We ran transition-state theory on HSE06-D3(BJ)//r²SCAN+rVV10 on the reaction C5H7O2* + H* → Hacac at a full inhibitor layer of acetylacetone (enol) (bound by Hacac + OH* → C5H7O2* + H2O; 2.8 per nm²) on OH-covered Cu2O(100) (5.6 bridging OH per nm²), a model for native Cu oxide (1.43 nm² of surface per supercell) (remark: r2SCAN+rVV10 missed its lab check on layers' densities and losses; the saddle may be that of another motion) and found that its Arrhenius activation energy for the forward reaction (250 °C) is 2.36 eV, its log10[k₊ (s⁻¹)] for the forward reaction at 250 °C is -9.6 and its base-10 logarithm of the reverse rate coefficient in s⁻¹ at 250 °C is 11.7.
When a Zn atom (neighbours O at 1.95, 2.00 and 2.05 Å; H at 1.69 Å; nearest metal Zn at 2.93 Å; 1.69 Å from the defect) at interstitial H (charge -1; as H on metal; nearest metals Zn at 1.7 Å, In at 1.9 Å, Zn at 2.6 Å, Zn at 2.8 Å and Zn at 3.2 Å) in amorphous In-Zn oxide (In:Zn = 1:3) is calculated with r²SCAN ΔSCF (remark: not checked against measurements; a learned potential made the glass; usually not the lowest form at this charge; without the cell's charged background, about 0.2 eV higher per unit of positive charge), the Zn 2p core-level binding energy shift relative to the Zn average in the defect-free film is -0.06 eV.